Q: What does r²SCAN on HSE06 geometries give for Ni on Si's site in 3C-SiC (F-43m) (3C polytype, charge -1, spin 3/2, about Td symmetry, nucleus: Ni with 4 C at 1.98 Å, part of the defect and with the most spin) (remark: not checked against measurements)?
A: The quadrupole coupling eQVzz/h of ⁶¹Ni is 0.00 MHz.